DFT results

crystal, space group, case, theory, atomic volume [A^3/atom]
tetragonal VIr2Zn, P4/mmm, at 4 GPa, HSE06, 13.5